Simulation summary

Q: What does PBE+D3(BJ) give for trigonal MoReS3Se in P3m1, #156 (+3.6% (0001) biaxial strain, out-of-plane dimension fixed)?
A: The mean distance to the nearest neighbour is 2.431 Å, the shortest distance from S to its first shell of neighbours is 2.381 Å and the longest distance from S to its first shell of neighbours is 2.432 Å.

Q: What does PBE give for a sheet of VTe2?
A: The mean distance to the nearest neighbour is 2.708 Å, the height between the outermost atoms is 3.466 Å, the lattice constant a is 3.603 Å and the mean distance from the Te site to its 3 nearest neighbours is 2.708 Å.

Q: What does PBE give for a 2D form of Pb2SSe?
A: The mean distance to the nearest neighbour is 2.760 Å, the height between the outermost atoms is 2.812 Å, the lattice constant a is 4.329 Å and the mean distance from the Pb site to its 3 nearest neighbours is 2.904 Å.

Task: estimate the r2SCAN result for tetragonal LuNaSSe in I41md, #109 (lattice fixed to that of LuAgSSe).
Answer: mean distance to the nearest neighbour 2.712 Å and mean distance from the Na site to its 5 nearest neighbours 2.797 Å